Computed values

trimethylsiloxy-functionalized α-cristobalite SiO$_2$(101) (2.4 OSiMe3 and 2.4 OH per nm²) with adsorbed WF$_6$, molecular adsorption, coverage 0.61 nm⁻²; rev-vdW-DF2//r2SCAN+rVV10 (remark: not checked against measurements; one of several forms of this termination); adsorption energy (negative if bound): -0.20 eV